First-principles data

Formula & Space group & Theory & Result \\
\hline
La2YIn3Te6 & C2/m & PET-OMat-S (machine-learned potential) & heat of formation -1.06 eV atom⁻¹ \\
NbRb2Br2I4 & C2/m, No. 12 & PBEsol+DMFT & calculated band gap 0.00 eV \\